Calculations on TaMo2 intermetallic [I4/mmm, tetragonal] with GGA-PBEsol yield a density of states within about 0.2 eV of the Fermi level of 0.423 states/eV per atom, a mean Fermi velocity of 7.915 10⁵ m/s, a Drude plasma energy (mean over directions) of 7.167 eV, a Drude plasma energy (in the basal plane) of 7.374 eV, a Drude plasma energy (along c) of 6.733 eV and a resistivity times mean free path, ρλ (mean over directions) of 8.678 10⁻¹⁶ Ω m². Calculations on SiGa [I-4m2] (on the lattice of SiSn) with GGA-PBE yield a density of states within about 0.2 eV of the Fermi level of 0.584 states/eV per atom and a mean Fermi velocity of 9.358 10⁵ m/s. With GGA-PBE, we obtain for Fe5Ni2 intermetallic [C2/m, monoclinic] ((001)-plane biaxial strain: +2.4%) a density of states within about 0.2 eV of the Fermi level of 1.019 states/eV per atom, a spin polarisation near the Fermi level of -58.00 %, a largest spin moment on one atom of 2.691 μB and a mean in-plane stress, positive in tension of 7.307 GPa. Calculations on IrCoNiAl3 intermetallic [P4mm, tetragonal] with GGA-PBEsol yield a density of states within about 0.2 eV of the Fermi level of 0.408 states/eV per atom, a spin polarisation near the Fermi level of 19.21 %, a largest spin moment on one atom of 0.460 μB, a Drude plasma energy (mean over directions) of 4.654 eV, a Drude plasma energy (in the basal plane) of 4.866 eV and a resistivity times mean free path, ρλ (mean over directions) of 12.70 10⁻¹⁶ Ω m². Calculations on Na3Pb2 [C2/m] with GGA-PBE (remark: doubtful) yield a density of states within about 0.2 eV of the Fermi level of 0.296 states/eV per atom. With LAK, we obtain for BiSe [Fm-3m] a density of states within about 0.2 eV of the Fermi level of 0.842 states/eV per atom and a mean Fermi velocity of 9.262 10⁵ m/s. Calculations on CdGeN2 [P3m1] with RPBE yield a density of states within about 0.2 eV of the Fermi level of 0.134 states/eV per atom, a mean Fermi velocity of 1.773 10⁵ m/s, a shear modulus (Hill average) of 37.05 GPa, a Young's modulus (Hill average) of 98.62 GPa, an elastic constant C11 of 132.2 GPa and an elastic constant C12 of 73.32 GPa. With GGA-PBEsol, we obtain for Pd2Ge (palladium germanide) [P63/mmc, hexagonal] a density of states within about 0.2 eV of the Fermi level of 0.514 states/eV per atom. With GFN1-xTB (tight binding), we obtain for NbS2 [P-3m1] a density of states within about 0.2 eV of the Fermi level of 1.106 states/eV per atom and a mean Fermi velocity of 2.088 10⁵ m/s. With GGA-PBEsol, we obtain for LiPbAlP2 (lithium lead aluminum phosphide) [Pmmm, orthorhombic] a density of states within about 0.2 eV of the Fermi level of 0.404 states/eV per atom. Calculations on Al4PBi2Sb [P3m1, trigonal] with GGA-PBEsol yield a density of states within about 0.2 eV of the Fermi level of 0.052 states/eV per atom. Calculations on WPtS2Se2 [C2/m] with r2SCAN+rVV10 yield a density of states within about 0.2 eV of the Fermi level of 0.422 states/eV per atom.